Calculated properties

crystal; space group; case; method; result
hexagonal lithium palladium antimonide LiPdSb; #194; -; r2SCAN; volume 18 A^3/atom
rhombohedral Be2ScSbO6; #148; -; r²SCAN, quasi-harmonic to first order; "average linear CTE at room temperature (r2SCAN) 3.7 ppm/K; average linear thermal expansion coefficient from 300 to 1000 K calculated with r2SCAN 5.3 ppm/K; r2SCAN Grüneisen parameter γ at room temperature 0.75; constant-volume thermal pressure coefficient at room temperature from the r2SCAN functional 2.05 MPa/K"
orthorhombic zinc arsenide ZnAs2; #20; -; r2SCAN; net magnetic moment μ 0.0 μB/atom
AuScO2; R-3m; temperature: 300; Boltzmann equation in r²SCAN; "BTE-calculated mean phonon thermal conductivity κ_ph at room temperature using the r²SCAN functional 17.68 W/m-K; lattice thermal conductivity along the least conductive direction at room temperature (BTE, r2SCAN) 15.53 W/m-K; ratio of maximum to minimum directional lattice thermal conductivity at room temperature from the Boltzmann transport equation with the r2SCAN functional 1.41; mean fractional phonon linewidth at room temperature from r²SCAN Boltzmann transport calculations 1.58 %; ratio of coherence conductivity κ_c to total lattice thermal conductivity κ_L at room temperature (BTE with the r2SCAN functional) 0.81 %"
NaTiS2; P63/mmc; -; r2SCAN; B_0 63 GPa
rhombohedral chromium molybdenum oxide CrMoO3; #161; -; r²SCAN+U; ΔH_f -2.1 eV/atom
LiFe3AlSi3N8; P-4; double counting: fixed, bands: r2scan, kelvin: 600; r²SCAN+DMFT at 600 K with a fixed double counting; "relative change in resistivity for a tenfold reduction in the assumed scattering rate 4 %; DMFT power factor in the paramagnetic state at 600 K 0.1 μW/(cm K²); κ_el (DMFT, PM phase, T = 600 K) 1.5 W/m-K"
RhGeTe; Pbca; -; r2SCAN; max. principal κ_L (300 K, BTE, r2SCAN) 13.84 W/m-K
InGaSe2Cl2; P21; -; Meep, on r²SCAN with the gap of HSE06; "extinction ratio of the wire-grid polarizer at 193 nm 34.6 dB; TM transmittance of the wire grid at 193 nm 29 %"
ZnAlSbTe; Pmn21; -; G₀W₀@r²SCAN; calculated direct–fundamental quasiparticle gap difference (G₀W₀, electron–hole interaction neglected) 0.00 eV
monoclinic Hf2Zr3AlSi2N; #15; -; r2SCAN; electrical resistivity of a square nanowire 8 nm wide at room temperature (r2SCAN) 112.4 μΩ-cm
orthorhombic ZnGaO(PO4); #58; -; HSE06; calculated E_g 4.4 eV
orthorhombic KZnCrO4F; #33; -; Slack's formula on r²SCAN's elastic constants; lattice thermal conductivity at room temperature from the Slack model 0.9 W/m-K
hexagonal tantalum sulfide TaS2; #186; -; r2SCAN; "minimum principal-axis plasma energy ħω_p,min 0.54 eV; second-highest principal plasma energy divided by the highest 1; planar-surface α_s 70 %; visible light transmittance of a film 10 nm thick 72 %; Q_LSP (−ε′/ε″) at 633 nm 0.00; power reflection coefficient at 633 nm 22 %"
rhombohedral cobalt aluminum oxide Co3AlO6; #148; -; Boltzmann equation in r²SCAN; "ratio of coherence conductivity κ_c to total lattice thermal conductivity κ_L at room temperature (BTE with the r2SCAN functional) 0.61 %; ratio of maximum to minimum directional lattice thermal conductivity at room temperature from the Boltzmann transport equation with the r2SCAN functional 1.04; lattice thermal conductivity along the least conductive direction at room temperature (BTE, r2SCAN) 49.62 W/m-K; mean fractional phonon linewidth at room temperature from r²SCAN Boltzmann transport calculations 0.37 %; BTE-calculated mean phonon thermal conductivity κ_ph at room temperature using the r²SCAN functional 50.93 W/m-K; isotropically averaged lattice contribution to the thermal conductivity for a crystallite size of 20 nm at room temperature (DFT, r2SCAN) 10.3 W/m-K"
(10-10)-oriented trigonal CsLiGa2S2Cl4 surface; #144; -; r2SCAN; surface energy γ 0.2 J m-2